DFT results

Calculations on the Mn solute atom at the (110) surface of wolfram (W) (Im-3m, #229) (unreconstructed, with the step along [1-11], on the vicinal (5 4 -1) surface with terraces 11.6 Å wide, one Mn per 8.2 Å of step, with Mn in place of a top-layer W atom at the step's foot) with DFT (PBEsol) (remark: converged only to about 0.04 eV) yield a change in the work function from the clean surface's of -0.02 eV.
Calculations on an O atom (bonded to 3 In and 1 Ga; 2.97 Å from the defect) at an O vacancy holding one H (charge -1; as H on metal; the missing O was bonded to 2 Ga; nearest metals Ga at 1.4 Å, Ga at 1.7 Å, Ga at 2.6 Å, In at 2.9 Å and In at 3.5 Å) in a-InGaO (In:Ga = 1:2) with r2SCAN meta-GGA (remark: such values missed their lab check; a learned potential made the glass; metals trap two of the electrons, and in HSE06 such forms are almost never as stable as charge +1) yield a quadrupole coupling C_Q of ¹⁷O of 1.44 MHz and a field-gradient asymmetry η of 0.69.